Calculations on FeRu4Ir7 (space group P-1, no. 2) with r²SCAN yield a largest spin magnetic moment in an atom-centered sphere of 3.15 μ_B.
With r²SCAN, we obtain for Mn2Pt4Cu3 (space group C2/m) a largest spin magnetic moment in an atom-centered sphere of 3.98 μ_B.